Formula; Space group; Case; Method; Remark; Result
Pt2ZnSi2; C2/m; -; HSE06; -; DOS within ~0.2 eV of E_F 0.217 states/eV per atom
ScRhCuSi2; I-4m2; -; r2SCAN; -; DOS within ~0.2 eV of E_F 0.593 states/eV per atom
FeGa2Al6; -; (10-10)-oriented slab, ~12 Å thick, indexed on the ordered crystal's axes; SOGGA; -; "DOS within ~0.2 eV of E_F 0.398 states/eV per atom; spin polarization P close to the Fermi level 1.25 %; largest local magnetic moment (spin contribution) 0.618 μB"
orthorhombic tungsten phosphide(0 1 0) surface; -; 6.5 Å thick film; r2SCAN+SOC; -; DOS within ~0.2 eV of E_F 0.501 states/eV per atom
Ca2YAu2AgIn3(0 1 0) surface; Amm2; 20.3 Å thick film; LDA; doubtful; DOS within ~0.2 eV of E_F 0.603 states/eV per atom
awaruite (Ni3Fe); -; (3 1 1) slab, 6.3 Å thick film; PBEsol; -; "DOS within ~0.2 eV of E_F 1.056 states/eV per atom; spin polarization P close to the Fermi level -66.22 %; largest local magnetic moment (spin contribution) 3.034 μB"
SnSiGe2; P-3m1; -; PBEsol; -; DOS within ~0.2 eV of E_F 0.052 states/eV per atom
UCuC2(1 0 0) surface; P4/nmm; 3.5 Å thick film; PBEsol; -; "DOS within ~0.2 eV of E_F 1.380 states/eV per atom; spin polarization P close to the Fermi level 49.99 %; largest local magnetic moment (spin contribution) 1.040 μB"
BaPdAg2; R-3m; -; HLE17; -; "DOS within ~0.2 eV of E_F 0.451 states/eV per atom; Fermi velocity averaged over the Fermi surface 5.707 10⁵ m/s"
MgV2Se4(0 1 0) surface; C2/m; 8.5 Å thick film; r2SCAN; -; DOS within ~0.2 eV of E_F 0.366 states/eV per atom
Y3Ru2Ge4; C2/m; -; PBEsol; -; "DOS within ~0.2 eV of E_F 0.479 states/eV per atom; G_VRH 57.78 GPa; Hill-averaged Young's modulus 147.9 GPa; Poisson's ratio (Voigt–Reuss–Hill average) 0.280; longitudinal sound speed in the polycrystalline material 5.094 km s⁻¹; v_t (polycrystal) 2.817 km s⁻¹"
Ti3Ru(1 1 0) surface; Fm-3m; 8.8 Å thick film; BEEF-vdW; -; "DOS within ~0.2 eV of E_F 1.472 states/eV per atom; spin polarization P close to the Fermi level -6.61 %; largest local magnetic moment (spin contribution) 0.967 μB"
MgPtIn; -; (110)-oriented slab, ~11 Å thick; PBEsol; -; DOS within ~0.2 eV of E_F 0.485 states/eV per atom
Hf2ZrC2N; P3m1; -; MS-B86bl; -; DOS within ~0.2 eV of E_F 0.160 states/eV per atom
HfTe4(1 1 0) surface; P4/mcc; 18.4 Å thick film; r2SCAN+rVV10; -; DOS within ~0.2 eV of E_F 0.180 states/eV per atom
CaY2Cu6; P6/mmm; (10-10) surface, 18.8 Å film; r2SCAN+SOC; doubtful; DOS within ~0.2 eV of E_F 0.600 states/eV per atom
Sr2Ag; Pnma; (001) surface, 11.1 Å film; r2SCAN+SOC; -; DOS within ~0.2 eV of E_F 0.684 states/eV per atom
Hf5SnSb2(1 0 1) surface; I4/mcm; 7.5 Å thick film; PBEsol; -; DOS within ~0.2 eV of E_F 1.014 states/eV per atom
Ti2Ag5; I4/mmm; -; WC; -; DOS within ~0.2 eV of E_F 0.392 states/eV per atom
Hf3PTe3(0 1 0) surface; P21/m; 5.7 Å thick film; HSE06; -; DOS within ~0.2 eV of E_F 0.260 states/eV per atom
ScAgGe(11-20) surface; P-6m2; 8.6 Å thick film; PBEsol; -; DOS within ~0.2 eV of E_F 0.668 states/eV per atom
AgCu5Zn4; P4/mmm; -; GAM; -; DOS within ~0.2 eV of E_F 0.258 states/eV per atom
Ta3Mo4(10-11) surface; R-3m; 11.4 Å thick film; r2SCAN+SOC; -; DOS within ~0.2 eV of E_F 0.722 states/eV per atom
InNiSb; F-43m; (110) surface, 4.4 Å film; PBEsol; -; DOS within ~0.2 eV of E_F 0.600 states/eV per atom
Sc5GeS5; -; (100)-oriented slab, ca. 11 Å thick, in the ordered crystal's own setting, outermost Sc sites occupied by In; PBEsol; -; DOS within ~0.2 eV of E_F 0.127 states/eV per atom
Mg3TaPd4(1 1 0) surface; P4/mmm; 10.3 Å thick film; HSE06; doubtful; DOS within ~0.2 eV of E_F 0.375 states/eV per atom
EuIr2Si2(1 0 0) surface; I4/mmm; 8.1 Å thick film; PBEsol; -; "DOS within ~0.2 eV of E_F 1.118 states/eV per atom; spin polarization P close to the Fermi level 59.71 %; largest local magnetic moment (spin contribution) 6.799 μB"
PdAu2In6; Immm; (001) surface, 13.7 Å film; SG4; -; DOS within ~0.2 eV of E_F 0.453 states/eV per atom
TaPd; P4/nmm; (110) surface, 7.0 Å film; HSE06; -; DOS within ~0.2 eV of E_F 0.520 states/eV per atom
Ni2AgCu5(1 1 0) surface; Pmm2; 8.3 Å thick film; HSE06; -; DOS within ~0.2 eV of E_F 0.280 states/eV per atom
MgLa2Y; P4mm; -; MS-B86bl; -; "DOS within ~0.2 eV of E_F 1.277 states/eV per atom; Fermi velocity averaged over the Fermi surface 2.870 10⁵ m/s"
D03-type V3Al(1 1 0) surface; -; 6.4 Å thick film; PBEsol; -; DOS within ~0.2 eV of E_F 1.193 states/eV per atom